DFT results

compound  space group  system  method  remark  result
ScPbO2Cl  I4mm  -  PBEsol  without LO-TO splitting  top zone-centre optical mode 510 1/cm
WZrGe2  No. 187  at the lattice parameters of WTiGe2  HSE06  -  calculated E_gap 0.00 eV
HfTi2Mo  No. 71  -  MS0  -  atomic volume 17.7 Å³ per atom
Be5NbO6  No. 12  -  r2SCAN+D3(BJ)-ATM  doubtful: a missing or small moment may come from starting with too little spin, or none  near-Fermi-level density of states (DOS, window half-width ≈ 0.4 eV) 0.307 states/eV per atom
PdAuCuZn  No. 47  -  SevenNet-l3i5 (machine-learned potential)  -  ΔH_f -0.29 eV atom⁻¹
Y4In2O9  No. 8  -  PBEsol  -  m_e* 0.36 m₀
Hf5Ni  No. 123  -  r2SCAN  -  ΔH_f -0.10 eV atom⁻¹
Re9CN2  No. 189  -  PBEsol  -  atomic volume 12.1 Å³ per atom